Computed values

Calculations on the band of the O-H stretch of OH bonded to Si (2 modes per cell) at the reacting site before the step O-H* + HfCl4 → O-HfCl3* + HCl on amorphous SiO2 with 4.1 OH per nm² (1.5 nm² cell) with r²SCAN+rVV10 (remark: such values missed their lab check in r2SCAN+rVV10; one small patch, and a learned potential made the glass) yield a harmonic wavenumber of the lowest mode in the band of 3844 cm-1, a ν̃_harm of the band's highest-wavenumber component of 3851 cm-1, a harmonic vibrational wavenumber for light polarised along the surface normal of 3850 cm-1 and an IR frequency in the harmonic approximation, with the E-field along the surface of 3845 cm-1.
Calculations on S on N's site at the threading screw (c-type) dislocation in GaN (space group P63mc) (Burgers vector [0001], line along [0001], lowest core structure found, one defect per 10.4 Å of line) with r2SCAN yield a d_min(S–X) in bulk, X = any neighboring atom, charge state +1 of 2.26 Å and a Löwdin charge of S in the bulk, charge state +1 of -0.09 e.
With r²SCAN+rVV10, we obtain for a 2-atom ruthenium cluster on oxygen-covered W(110) (1/2 monolayer, three-fold hollows, 2×1) (lowest form found, including any reaction with the surface) (remark: it reacts with the surface, and a lower structure may well be missing) a shortest Ru-Ru distance in the cluster of 2.78 Å, a shortest distance to a surface O atom of 1.94 Å, a Q_Bader of the cluster of -0.50 e, a net spin magnetisation of the cluster by Hirshfeld partitioning of 1.4 Bohr magnetons and an E_adh (vs. isolated cluster at its as-adsorbed geometry, positive if bound) of 8.74 eV.
Calculations on the etch step (*Si)2(*SiCl)SiCl → the surface without it + SiCl2(g) (SiCl2 leaving, with its neighbour's Cl; biaxially strained by -2%) on Cl-Si(100) surface (2×1, 1 Cl on each dimer atom) (1.14 nm² cell) with HSE06-D3(BJ)//r²SCAN+rVV10 (remark: not checked against measurements; for the first to leave a perfect terrace; the product is barely a minimum) yield a reaction energy (to the adsorbed products, before desorption) of 4.83 eV.
Calculations on an O atom (bonded to 2 In and 1 Zn; 2.85 Å from the defect) at interstitial H (charge -1; as a hydroxyl; nearest metals Zn at 2.6 Å, Zn at 2.7 Å, Zn at 2.8 Å, In at 2.9 Å and In at 3.3 Å) in amorphous phase of InGaZnO₄ (270 K/ps quench) with r2SCAN (remark: not checked against measurements; a learned potential made the glass; metals trap two of the electrons, and in HSE06 such forms are almost never as stable as charge +1; includes a lasting rearrangement of the glass; without the cell's charged background, about 0.2 eV higher per unit of positive charge; with the core hole its sign may differ) yield an initial-state O 1s binding energy relative to the average for oxygen in the defect-free film of -0.36 eV and a defect-induced initial-state shift in the O 1s binding energy of the same atom of 0.12 eV.
With r²SCAN+rVV10, we obtain for Ruddlesden-Popper Sr3Ti2O7 with 1 Hf for Ti in 2 formula units (stress-free, space group C2) (remark: not checked against measurements) a mean Sr–X distance (X = bonded atom) of 2.690 Å, a minimum first-shell bond length R_min of Sr of 2.451 Å, an effective number of nearest neighbors around Sr of 9.2, a maximum displacement of strontium atoms from their ideal sites of 0.11 Å, a mean Hf–X distance (X = bonded atom) of 2.053 Å and a minimum first-shell bond length R_min of Hf of 2.043 Å.
Calculations on the reaction Ru(dmbd)(CO)3 → Ru(dmbd)(CO)2* + CO* (dissociative adsorption; dmbd = 2,3-dimethylbutadiene) on uncovered Ta(110) surface (1.23 nm² cell) with rev-vdW-DF2//r²SCAN+rVV10 (remark: r2SCAN+rVV10 missed its lab check on barriers) yield a barrier height referenced to the adsorbed state of 0.35 eV, a saddle-point energy relative to the separated reactants of -6.49 eV and a reverse barrier of 0.71 eV.
With HSE06 on r²SCAN geometries, we obtain for an O atom (bonded to 3 In and 1 Ga; 2.48 Å from the defect) at interstitial H (charge -1; as H on metal; nearest metals In at 1.8 Å, In at 2.0 Å, Ga at 2.8 Å, In at 3.1 Å and Zn at 3.2 Å) in amorphous 2:2:1 indium-gallium-zinc oxide (remark: such values missed their lab check; a learned potential made the glass; usually not the lowest form at this charge) a ¹⁷O quadrupole coupling constant (C_Q) of -2.88 MHz.
With optB88-vdW//rev-vdW-DF2, we obtain for H abstraction from adsorbed cyclo[C(CHCH₂)CHCHCHCH] giving adsorbed cyclo[C(CCH₂)CHCHCHCH] and adsorbed H on Ru/Si-terminated CsCl-type RuSi(110) (remark: the same calculation in rev-vdW-DF2 missed its lab check; the barrier may be too low, as DFT didn't follow the whole path) an activation barrier relative to the adsorbed reactant of 1.44 eV.
Calculations on gaseous HfEt(NMe2)3 (name: tris(dimethylamido)(ethyl)hafnium) with PBE0-D3(BJ)//ωB97X-D3(BJ) (remark: not checked against measurements) yield an IE_v of 7.34 eV and an adiabatic ionisation energy to the rearranged cation of 6.89 eV.
With r²SCAN (VASP), we obtain for In on Si's site at the quadruple Shockley stacking fault (4,4) on (0001) in SiC (space group P63mc) (4H polytype, Zhdanov numbers counted towards the Si face, charge -1) a Q_Bader(In), site nearest the fault plane of 1.2 e, a minimum In–C separation for the site nearest the fault plane of 2.122 Å, an off-center displacement of In at the site closest to the fault plane of 0.00 Å, a Bader charge on In in the bulk-like region far from the fault of 1.2 e, a smallest indium–carbon separation well away from the fault of 2.121 Å and an In off-site displacement (far from the fault plane) of 0.01 Å.
With ωB97M-V/SMD//B3LYP-D4, we obtain for the aqueous oxidation of the Si-H bond of Si(SiH3)3-H (a cluster model of silicon) by H2O2 with HCl (3 further explicit waters, etchant at 1 mol/L, its parts already together, one-step oxidation) (remark: this method missed its lab check; the change with temperature is unreliable; probably too high, as this functional overestimates saddles with a long O-O bond) an activation free energy at 80 °C (largest rise from the reactants or any earlier minimum) of 148.5 kJ mol⁻¹ and a common logarithm of the transition-state theory (TST) rate per bond per second with 1 molar pre-associated etchant at 80 °C of -9.1.
Calculations on a Na interstitial defect in zinc-blende GaSb with DD-RSH-CAM (remark: a lower state may be missing; this method missed its lab check) yield a most positive stable charge of 1 e and a minimum stable charge state of 0.00 e.
Calculations on an N atom (bonded to 2 C and Hf; accepting an H bond from O) of intact adsorbed HfCp(NMe2)3 on amorphous HfO2 with 6.7 OH per nm² (coverage 0.84 per nm²) with r²SCAN ΔSCF on r²SCAN+rVV10 geometries (remark: not checked against measurements; one small patch, and a learned potential made the glass; at best metastable, as a reacted form is lower; a bond of the surface opens) yield a N 1s CLS (reference: N bonded to 2 C and 1 Hf in CpHf(NMe2)3 gas) of -0.12 eV, an initial-state component of the N 1s chemical shift with respect to N with one Hf and 2 C neighbours in cyclopentadienyl tris(dimethylamino)hafnium vapour of 0.81 eV and a N 1s final-state shift with respect to N bonded to 2 C and Hf in the free HfCp(NMe2)3 molecule of -0.93 eV.
With r²SCAN+rVV10//rev-vdW-DF2, we obtain for CH₃C(CH₃)OH on the (0001) surface of cobalt (remark: the same calculation in rev-vdW-DF2 missed its lab check) a formation energy E_f with respect to gaseous CH₄, H₂O and H₂ of 2.47 eV.
With r²SCAN + T-matrix and Boltzmann transport, we obtain for a substitutional Cu impurity in diamond (C) (neutral, 3 unpaired electrons) (remark: this method missed its lab check; leaves out scattering by the defect's spin or reorientation) a defect concentration giving Δκ_L/κ_L,0 = −10% at 300 K of 1.6e+18 cm⁻³ and a defect concentration giving Δκ_L/κ_L,0 = −50% at 300 K of 2.4e+19 cm⁻³.
With transition-state theory on rev-vdW-DF2//r²SCAN+rVV10, we obtain for the reaction [C5H6O2]H* + Ru(EtCp)(dmpd) → [C5H6O2]Ru(EtCp)* + Hdmpd (Ru(EtCp)(dmpd) = (2,4-dimethylpentadienyl)(ethylcyclopentadienyl)ruthenium) at a full inhibitor layer of acetylacetone (enol) (bound by Hacac → C5H7O2* + ½ H2; 2.5 per nm²), less one molecule per cell, on bare Ru(0001) slab (1.57 nm² cell, gas at 10 Pa) (remark: not checked against measurements; the product can fall back, so it assumes a further step that takes 1 s; with estimated vibrations) a log10 of the site-normalised net rate (s⁻¹) at 150 °C, parallel reactions not considered of -19.1, a log10 of the site-normalised net rate (s⁻¹) at 250 °C, parallel reactions not considered of -17.4 and a log10 of the site-normalised net rate (s⁻¹) at 350 °C, parallel reactions not considered of -14.6.
With r²SCAN+rVV10, we obtain for polar o-phase Hf₀.₅Zr₀.₅O₂ (Pca2_1) doped with Y on 6.25% of cation sites, with 1.56% of the O sites vacant for charge compensation and a further 3.12% vacant uncompensated (stress-free, one quasi-random Hf15Zr15Y2O61 cell, single domain, axis 1 the long one and 3 along the polarization as counted from fluorite) (remark: not checked against measurements) an elastic constant C11 of 356 GPa, an elastic constant C22 of 371 GPa, an elastic constant C33 of 357 GPa, an elastic constant C23 of 123 GPa, an elastic constant C13 of 114 GPa and an elastic constant C12 of 146 GPa.
Calculations on a free-standing (101) film of 8 cation layers cut from polar orthorhombic (Pca21) Hf0.5Zr0.5O2 (polar axis c, Hf and Zr in alternate planes, at -1.5% biaxial strain, with 1 × (OH⁻ added on the positive face and H⁺ added on the negative face) per 36 Å² cell) with HSE06 on r²SCAN+rVV10 geometries (remark: not checked against measurements; rough, as the bare film leaves this phase) yield a ΔE per surface charge pair added by H₂O uptake, vs. the bare slab (negative if favorable) of -2.820 eV.
Calculations on an O atom (bonded to 2 In and 2 Zn; 2.70 Å from the defect) at an O vacancy (charge 0; the missing O was bonded to 2 In and 1 Zn; nearest metals In at 1.4 Å, In at 2.1 Å, Zn at 2.2 Å, In at 3.2 Å and Zn at 3.3 Å) in amorphous 5:1:3 indium-gallium-zinc oxide with r2SCAN (remark: such values missed their lab check; a learned potential made the glass) yield a ¹⁷O quadrupole coupling constant (C_Q) of 3.28 MHz and an EFG tensor asymmetry of 0.87.
With r2SCAN, we obtain for the 11 non-hydroxyl O atoms (those within 4 Å of the defect) at interstitial H (charge -1; as a hydroxyl; nearest metals Zn at 2.3 Å, Zn at 2.5 Å, In at 2.7 Å, In at 2.9 Å and In at 2.9 Å) in amorphous In-Zn-O with In:Zn = 2:1 (remark: not checked against measurements; a learned potential made the glass; it may ionize in a larger cell; metals trap two of the electrons, and in HSE06 such forms are almost never as stable as charge +1; includes a lasting rearrangement of the glass; without the cell's charged background, about 0.2 eV higher per unit of positive charge) an average defect-induced change in the initial-state O 1s binding energy of the same atoms of 0.05 eV.
With r2SCAN, we obtain for C substituting for Si at the (101) twin boundary in C54 TiSi₂ (1.24 solute atoms per nm², with a the shortest axis and c the longest) (remark: not checked against measurements) an energy of segregation from the same kind of site in bulk TiSi₂ to the most stable site (negative if bound) of -1.58 eV.
Calculations on the reaction Al(Me-amd)(CH3)2* → Al(Me-amd)(CH3)* + CH3* on Cu(111) (Me-amd: N,N'-dimethylacetamidinate) with harmonic transition-state theory on RPBE//rev-vdW-DF2 yield a log10 of the site-normalized backward rate constant in s⁻¹ at unit coverages, 300 °C of 4.6 and a reactive sticking coefficient at 300 °C (log10) of -19.6.
With ωB97M-V//ωB97X-D3(BJ), we obtain for gaseous RhBr3 (name: rhodium tribromide) (remark: a ground state's spin is unsure; the ion may have a lower form) an energy change of the cation on relaxation from the neutral geometry of 0.01 eV.